Simulation summary

Calculations on the etch step (*O)2SiF2 + H2O(g) → (*O)SiF2(OH) + *OH (H2O breaking the Si-O back bond; once the site has reacted with 1 HF) on α-cristobalite SiO2(101) with 4.9 single Si-OH groups per nm² (surface unit cell of 1.63 nm²) with r2SCAN+rVV10 (remark: not checked against measurements) yield an energy of adsorption before the reaction step (negative if bound) of -0.71 eV, an E(product) − E(separated reactants) of -0.24 eV and a reaction energy from the separated reactants to the product, at the best site found of -0.31 eV. With r2SCAN+rVV10, we obtain for a Cl atom (in Cl2HSi; bonded to Si) of reacted SiHCl3 (split into Cl2HSi (on Ni and Si) and Cl (on Si)) on clean NiSi(010) surface (indexed in Pnma with b as the shortest axis) (0.89 nm⁻² coverage) (remark: the thin slab distorts; the surface is metastable, as it has a lower form; other products may be lower) a r(Cl-Si) of 2.06 Å and a vertical distance above the highest heavy atom of the adsorbate-free surface of 3.0 Å. Calculations on B_i diffusion in titanium in P6_3/mmc with r2SCAN meta-GGA (remark: this method missed its lab check on diffusivities) yield a diffusion barrier in the (001) plane without zero-point correction of 1.28 eV and a migration energy Em within the (001) plane including zero-point energy of 1.24 eV. Calculations on a Sb atom (bonded to 3 O) of gaseous triethoxoantimony (Sb(OEt)3) (free molecule) with r2SCAN on r2SCAN+rVV10 geometries yield a Bader effective charge of antimony in the ground state of 1.87 e and a Sb Bader charge (core-hole state, incl. hole charge) of 2.25 e. Calculations on an O atom (bonded to 2 In, 1 Ga and 1 Zn; 2.49 Å from the defect) at an O vacancy holding two H (charge +2; as one H on metal and a hydroxyl; the missing O was bonded to 2 In and 1 Ga; nearest metals Ga at 1.7 Å, In at 2.0 Å, In at 2.4 Å, Ga at 3.3 Å and Zn at 3.8 Å) in low-density non-crystalline InGaZnO4 (mass density 4.75 g/cm³) with r2SCAN meta-GGA (remark: not checked against measurements; a learned potential made the glass; without the cell's charged background, about 0.2 eV higher per unit of positive charge; with the core hole its sign may differ) yield an O 1s binding energy shift without final-state effects, relative to the O average in the defect-free film of 0.84 eV and an initial-state ΔBE(O 1s) vs. the same atom without the defect of 0.72 eV. Calculations on gaseous V(SH)2⁻ (quintet, anion of: bis(sulfanyl)vanadium) with B2GP-PLYP-D3(BJ)//ωB97X-D3(BJ) (remark: the triplet is spin-contaminated, so the true gap may differ much) yield a relative electronic energy of the triplet (quintet = 0) of 0.57 eV. With transition-state theory on optB88-vdW//r2SCAN+rVV10, we obtain for the reaction Hf(NO3)4 → HfN4O12* (with its ring open) at a full inhibitor layer of aniline (bound by aniline → C6H6N* + ½ H2; 5.4 per nm²) on bare copper(111) (1.48 nm² surface unit cell, gas-phase pressure of 10 Pa) (remark: not checked against measurements; a surface atom is drawn up, over an unknown barrier; an unconfirmed saddle; its electronic state is in doubt; the product can fall back, so it assumes a further step that takes 1 s; with estimated vibrations) a log10 of the site-normalized net reaction rate in s⁻¹ at 150 °C, with competing channels neglected of -10.5, a log10 of the site-normalized net reaction rate in s⁻¹ at 250 °C, with competing channels neglected of -11.2 and a log10 of the site-normalized net reaction rate in s⁻¹ at 350 °C, with competing channels neglected of -11.6. With transition-state theory on optB88-vdW//r2SCAN+rVV10, we obtain for (cyclopentadienyl)tris(dimethylamido)hafnium adsorbed on a full inhibitor layer of 1,3-dimethylimidazol-2-ylidene (bound by IMe → C5H7N2* + ½ H2; 3.4 per nm²) on bare W(110) (1.48 nm² cell, gas at 10 Pa) (remark: not checked against measurements; with estimated vibrations) a log10(equilibrium coverage) of the molecularly adsorbed species at 250 °C, as a fraction of sites and with reactions neglected of -6.4. Calculations on an O atom (neighbours In at 2.06 Å (which has 3 O), In at 2.08 Å (5 O), In at 2.11 Å (5 O); 4.18 Å from the defect) at an O vacancy holding one H (charge 0; as H on metal; the missing O was bonded to 2 In and 1 Ga; nearest metals Ga at 1.9 Å, In at 2.2 Å, In at 2.3 Å, In at 3.4 Å and In at 3.5 Å) in amorphous In-Ga oxide (In:Ga = 2:1) with r2SCAN meta-GGA (remark: a learned potential made the glass; this form is never the stable one in HSE06) yield an integrated s spin density within the atom's PAW sphere of 0.007 electrons and a p-projected spin density integrated over the atomic PAW sphere of 0.082 electrons. With r2SCAN meta-GGA, we obtain for a substitutional Al impurity paired with a H interstitial defect in germanium (0 charge state, lattice parameters fixed at experimental values) (remark: such values missed their lab check; one k-point can split like atoms by about 0.3 eV) an initial-state ΔBE(Ge 2p) vs. defect-free crystal (single atom at r = 2.4 Å from defect center) of 0.25 eV, an initial-state ΔBE(Ge 2p) vs. defect-free crystal (single atom at r = 2.6 Å from defect center) of -0.45 eV, a mean initial-state Ge 2p binding energy shift of 2 atoms at 2.8 Å from the defect centre, relative to the pristine crystal of -0.46 eV, a mean initial-state Ge 2p binding energy shift of 2 atoms at 3.7 Å from the defect centre, relative to the pristine crystal of 0.06 eV, an initial-state ΔBE(Ge 2p) vs. defect-free crystal (single atom at r = 3.8 Å from defect center) of 0.12 eV and a mean initial-state Ge 2p binding energy shift of 2 atoms at 3.9 Å from the defect centre, relative to the pristine crystal of -0.02 eV. Calculations on aqueous [Co(C2H6O2)(H2O)4]²⁺ (octahedral, quartet, ligand bound by 2 alcohol OH, protonated at coordinated alcohol O ×2; ligand, in any protonation state: ethylene glycol) with B3LYP-D4/C-PCM with no outer waters yield a highest ν_harm of 3827 cm⁻¹. With transition-state theory on r2SCAN+rVV10, we obtain for methoxo(methyl)bis(methylcyclopentadienyl)hafnium adsorbed on a full inhibitor layer of (dimethylamino)trimethylsilane (bound by SiMe3(NMe2) + H* → SiC3H9* + C2H7N; 2.5 per nm²), less one molecule per cell, on a-HfO2 slab with 6.7 surface OH per nm² (1.19 nm² surface unit cell, gas-phase pressure of 10 Pa) (remark: not checked against measurements; one patch of a glass that a learned potential made; with estimated vibrations) a log10(equilibrium coverage) of the molecularly adsorbed species at 250 °C, as a fraction of sites and with reactions neglected of -4.9. With scalar-relativistic r2SCAN, we obtain for an isolated Cl⁰–Nb⁰ atom pair (lowest of the calculated electronic states) an E(HOMO) at a distance of 1.2 Å of -3.49 eV, an E(HOMO) at a distance of 1.3 Å of -4.07 eV, an E(HOMO) at a distance of 1.4 Å of -4.11 eV, an E(HOMO) at a distance of 1.5 Å of -4.02 eV, an E(HOMO) at a distance of 1.6 Å of -4.05 eV and an E(HOMO) at a distance of 1.8 Å of -3.38 eV. Calculations on NO adsorbed on amorphous Al2O3 with 7.2 F per nm² (coverage 0.90 per nm², intact) with r2SCAN+rVV10 (remark: not checked against measurements; one small patch, and a learned potential made the glass; the surface is metastable, as it has a lower form) yield an energy of adsorption, negative when adsorption is favorable of -0.55 eV. With detailed balance with unit sticking on optB88-vdW//rev-vdW-DF2, we obtain for TiF3 adsorbed on an aluminum-terminated γ-TiAl(110) slab (remark: the same calculation in rev-vdW-DF2 missed its lab check on binding energies) a log10 of the desorption rate constant in s⁻¹ at 200 °C of -10.2, a log10 of the desorption rate constant in s⁻¹ at 300 °C of -5.3 and a log10 of the desorption rate constant in s⁻¹ at 400 °C of -1.8. Calculations on a germanium–silicon divacancy in zinc-blende SiGe (an ordered alloy, charge -2, spin 1, about Cs symmetry, nucleus: Si with 4 Ge at 2.40 to 2.42 Å, 2.42 Å from the atom with the most spin, mean of 2 alike) with r2SCAN on HSE06 geometries (remark: the isotropic part lacks core polarization) yield a ²⁹Si isotropic hf coupling (Axx + Ayy + Azz)/3 of -11.6 MHz and a ²⁹Si anisotropic hyperfine parameter b (with A∥ = a + 2b) of -2.42 MHz.